Calculated properties

When Sc on Hf's site next to Ti on Hf's site in monoclinic HfO2 (P21/c) (charge 0, spin 1/2, about C1 symmetry, nucleus: O with 3 Hf at 2.05 to 2.20 Å, 2.6 Å from the atom with the most spin) is calculated with PBEsol on HSE06 geometries (remark: a lower, rearranged state exists), the isotropic hyperfine parameter a for ¹⁷O is -10.5 MHz, the anisotropic ¹⁷O hyperfine coupling constant b (A∥ = a + 2b) is -17.2 MHz, the C_Q(¹⁷O) is -1.93 MHz and the Voronoi spin population of the atom is 0.111 electrons.